V_O in a-In₂O₃, 180-atom sample no. 6; r²SCAN (remark: a learned potential made the glass; not checked against measurements); mean ΔE over all O sites (local relaxation only, reference: most stable form found), charge +2 1.25 eV
interstitial H in amorphous In-W-Zn oxide (In:W:Zn = 3:1:2), 155-atom sample no. 3; r²SCAN (remark: a learned potential made the glass; not checked against measurements); average site energy over all O sites, referenced to the lowest-energy configuration found, q = +1 0.84 eV; standard deviation of the O-site energies, all sites, +1 charge state 0.36 eV
interstitial H in amorphous Sn-Zn-O with an Sn/Zn atomic ratio of 1/1, 155-atom sample no. 1; r²SCAN (remark: a learned potential made the glass; not checked against measurements); average site energy over all O sites, referenced to the lowest-energy configuration found, q = +1 0.94 eV; standard deviation of the O-site energies, all sites, +1 charge state 0.41 eV